Computed values

When Sb at the Σ5 (210)[001] symmetric tilt grain boundary in bcc Mo (most stable site, one solute atom per 0.89 nm²) is calculated with r²SCAN, the shortest Sb-Mo distance from the solute is 2.86 Å, the atoms-in-molecules (AIM) charge of the Sb solute atom is -0.51 e and the Voronoi volume V_V of solute Sb is 19.3 Å³.